Formula & Space group & Theory & Result \\
\hline
Rb$_{2}$LiVO$_{4}$ & Cmc2$_{1}$ & an optimally tuned hybrid (PBE-based) & optimally tuned α$_{SR}$ 24.0 %; quadratic spread of the Wannier function used to tune the functional 1.22 Å² \\
KBaBi & P63/mmc & r²SCAN+rVV10 & E$_{f}$ -0.94 eV per atom \\
BaTi$_{3}$Bi$_{5}$ & P6/mmm & r2SCAN meta-GGA & volume 29.1 Å³/atom \\
Cs3CoSe3 & P-1 & r²SCAN+rVV10 & magnetic moment 0.00 μ_B/atom \\
CaMgMnBi$_{2}$ & P-3m1 & r2SCAN meta-GGA & magnetic moment 0.00 μ_B/atom \\
LaNb$_{6}$S$_{8}$ & R-3 & DFT (PBE) & volume 19.8 Å³/atom \\
SmAgAs$_{2}$ & P4/nmm & r2SCAN meta-GGA & ρ 8.00 g cm⁻³; E$_{compound}$ − E$_{competing}$ phases 16 meV atom⁻¹; density of states at the Fermi level 0.20 per eV per atom \\
BiAu$_{3}$S$_{3}$ & R3c & r²SCAN+D4 & E$_{f}$ -0.20 eV per atom \\